DFT results

When orthorhombic ordered Mg0.875Cd0.125Ta2O6 (Fmmm, #69) is calculated with HSE06, the volumetric mass density is 7.90 g cm⁻³ and the formation energy with respect to competing phases is 9 meV per atom.

When K2AuI (I41/amd) is calculated with r²SCAN+rVV10, the volumetric mass density is 4.22 g cm⁻³, the formation energy with respect to competing phases is 79 meV per atom and the atomization energy per atom is 2.68 eV per atom.

We ran r²SCANh on cubic In16MnZn7O32 (P-43m, #215) and found that its volumetric mass density is 6.71 g cm⁻³ and its formation energy with respect to competing phases is 29 meV per atom.

When monoclinic Li5GeAs3 (C2/c, #15) is calculated with r²SCAN+rVV10, the volumetric mass density is 3.39 g cm⁻³, the formation energy with respect to competing phases is 40 meV per atom, the atomization energy per atom is 2.97 eV per atom and the density of states at the Fermi level is 0.18 per eV per atom. In experiments on Li5GeAs3 (Fm-3m), the density is 3.27 g/cm³ (x-ray density).

When tetragonal Bi3AgPd12 (P4/mmm, #123) is calculated with r²SCAN, the volumetric mass density is 12.41 g cm⁻³, the formation energy with respect to competing phases is 2 meV per atom, the atomization energy per atom is 3.87 eV per atom and the density of states at the Fermi level is 0.31 per eV per atom.

When rhombohedral Ga2Sr3O6 (R3c, #161) is calculated with r²SCAN, the volumetric mass density is 4.69 g cm⁻³, the formation energy with respect to competing phases is 19 meV per atom and the atomization energy per atom is 5.20 eV per atom.

We ran r²SCAN+rVV10 on monoclinic Y3Te4 (C2/m, #12) and found that its volumetric mass density is 5.68 g cm⁻³, its formation energy with respect to competing phases is -8 meV per atom, its atomization energy per atom is 4.97 eV per atom and its density of states at the Fermi level is 0.31 per eV per atom.

When orthorhombic HfPtTe4 (Pmn21, #31) is calculated with r²SCAN+D4, the volumetric mass density is 8.22 g cm⁻³.

We ran r²SCAN on TiNiP2 (Pnma) and found that its volumetric mass density is 5.29 g cm⁻³, its formation energy with respect to competing phases is 60 meV per atom, its atomization energy per atom is 4.89 eV per atom and its density of states at the Fermi level is 0.42 per eV per atom.

We ran r²SCAN on hexagonal AlTi8C4 (P63/mmc, #194) and found that its volumetric mass density is 4.37 g cm⁻³, its formation energy with respect to competing phases is 31 meV per atom, its atomization energy per atom is 6.25 eV per atom and its density of states at the Fermi level is 0.56 per eV per atom.

We ran r²SCAN+rVV10 on monoclinic Sc2GeTe4 (C2/m, #12) and found that its volumetric mass density is 5.42 g cm⁻³, its formation energy with respect to competing phases is 52 meV per atom and its atomization energy per atom is 4.21 eV per atom.

When tetragonal SnGa4Sb2Te (I-4, #82) is calculated with r²SCAN+rVV10, the volumetric mass density is 5.51 g cm⁻³, the formation energy with respect to competing phases is 26 meV per atom and the atomization energy per atom is 3.14 eV per atom.